According to PET-OMat-S+D3(BJ) (machine-learned potential), Sr$_{3}$Mg$_{3}$N$_{2}$Sb$_{2}$ in Fmmm has a mean atomic volume of 22 Å^3/atom. At the GFN1-xTB (tight binding) level, In$_{4}$PN$_{3}$ in Cm shows a mean atomic volume of 20 Å^3/atom.